Computed values

Within OFR2, the point defect Ta_{Nb}× in Ta₄NbCN₄ in #156 (40-atom host supercell, chemical potentials taken from the elemental phases) (remark: doubtful: it includes the strain energy of another functional's geometry) is found to have a formation energy of 0.02 eV.
The point defect v_{Pt}× in intermetallic MnFePtNi in #44 (32-atom host supercell, chemical potentials taken from the elemental phases) was studied in PET-OMat-S (machine-learned potential), where its formation energy equals 3.16 eV.
Within r2SCAN+rVV10, a neutral Bi vacancy (site 4 of 4) in BiI in P-1 (32-atom cell, Bi-rich) is found to have a formation energy of 1.39 eV.
The point defect In_{Au}× (12-fold site) in intermetallic Au₈CuIn₂ in #71 (33-atom host supercell, chemical potentials taken from the elemental phases) was studied in PET-OMAD-S (machine-learned potential), where its formation energy equals -0.03 eV.
A neutral Ba vacancy (site 2 of 3) in Ba3LaTi4O12 in P4/mmm (40-atom cell, from the pure elements) was studied in DFT-PBEsol, where its formation energy equals 4.33 eV.
Within r2SCAN+D3(BJ)-ATM, the point defect Mg_{In}× (site 1 of 3) in intermetallic Mg₄AgIn₅ in #123 (40-atom host supercell, chemical potentials taken from the elemental phases) (remark: doubtful: it includes the strain energy of another functional's geometry) is found to have a formation energy of 0.23 eV.
The point defect v_{Hg}× in Na₂HgSe₂ (sodium mercury selenide) in #139 (25-atom host supercell, chemical potentials taken from the elemental phases) was studied in DFT (LDA) (remark: doubtful: it includes the strain energy of another functional's geometry), where its formation energy equals 2.50 eV.
Within DFT (LDA), the point defect Nb_{Si}× (site 1 of 3) in Ta₂NbSi₃C₆ in #156 (36-atom host supercell, chemical potentials taken from the elemental phases) (remark: doubtful: it includes the strain energy of another functional's geometry) is found to have a formation energy of 1.15 eV.
A neutral Pd vacancy in Zr3Pd2In in P4/mmm (24-atom cell, from the pure elements) was studied in DFT-HSE06 (remark: doubtful: it includes the strain energy of another functional's geometry), where its formation energy equals 2.59 eV.
A neutral Sn-on-Si antisite (site 4 of 5) in SnSi5C3Ge3 in Pmm2 (48-atom cell, from the pure elements) was studied in PET-MAD-S 1.6 (machine-learned potential), where its formation energy equals 0.74 eV.
The point defect As_{In}× (site 2 of 4) in In₂PAs in #8 (32-atom host supercell, chemical potentials taken from the elemental phases) was studied in DFT-HSE06, where its formation energy equals 2.20 eV.
Within DFT-r2SCAN, the point defect v_{Pd}× (site 3 of 4) in intermetallic Ti₂NbPd₉ in #123 (48-atom host supercell, chemical potentials taken from the elemental phases) is found to have a formation energy of 2.16 eV.
The point defect Va_{Ni}× in TiV₂NiSi₂ (titanium vanadium nickel silicide) in #166 (24-atom host supercell, chemical potentials taken from the elemental phases) was studied in DFT (LDA) (remark: doubtful: it includes the strain energy of another functional's geometry), where its formation energy equals 0.69 eV.
A neutral Co vacancy in LaCo2BP in I4mm (25-atom cell, from the pure elements) was studied in DFT-PBEsol, where its formation energy equals 2.21 eV.
Within DFT-r2SCAN, the point defect Al_{As}× (site 5 of 5) in GaAl₅PAs₅ in #25 (24-atom host supercell, chemical potentials taken from the elemental phases) is found to have a formation energy of 4.04 eV.
Within DFT-PBEsol, the point defect v_{Ge}× (site 2 of 4) in SnGe₄S₂Se₃ in #160 (40-atom host supercell, chemical potentials taken from the elemental phases) is found to have a formation energy of 0.44 eV.
Within vdW-DF2, a neutral La-on-Zn antisite (site 3 of 3) in La2CuZn4Al3 in P-4m2 (30-atom cell, from the pure elements) (remark: doubtful: it includes the strain energy of another functional's geometry) is found to have a formation energy of 2.40 eV.
Within r2SCAN+rVV10, the point defect W_{Mo}× in WMoSe₄ (tungsten molybdenum selenide) in #160 (24-atom host supercell, chemical potentials taken from the elemental phases) is found to have a formation energy of 0.41 eV.
Within HSE06+D3(BJ), the point defect v_{Te}× (site 1 of 3) in Sb₂STe₂ in #2 (30-atom host supercell, chemical potentials taken from the elemental phases) (remark: doubtful: it includes the strain energy of another functional's geometry) is found to have a formation energy of 1.59 eV.
Within DFT-PBEsol, a neutral Ta-on-Hf antisite in HfTa3C4 in Cmmm (32-atom cell, from the pure elements) is found to have a formation energy of 0.85 eV.
Within vdW-DF2, the point defect v_{Al}× (next to 6 Al, 3 Mo and 3 Nb) in Nb₂MoAlC₂ (niobium molybdenum aluminum carbide) in #156 (48-atom host supercell, chemical potentials taken from the elemental phases) (remark: doubtful: it includes the strain energy of another functional's geometry) is found to have a formation energy of 1.66 eV.
A neutral H interstitial in PdZn2F6 in P-31m (27-atom cell, from the pure elements) was studied in DFT-r2SCAN (remark: doubtful: a missing or small moment may come from starting with too little spin, or none), where its formation energy equals -0.48 eV.
Within PET-OMat-S (machine-learned potential), the point defect Al_{Ni}× (site 2 of 3) in intermetallic RhCo₂Ni₃Al₆ in #38 (24-atom host supercell, chemical potentials taken from the elemental phases) is found to have a formation energy of 1.74 eV.
The point defect Si_{Mo}× (site 2 of 4) in W₂Mo₄C₅Si in #156 (48-atom host supercell, chemical potentials taken from the elemental phases) was studied in DFT-HSE06 (remark: doubtful: it includes the strain energy of another functional's geometry), where its formation energy equals 4.14 eV.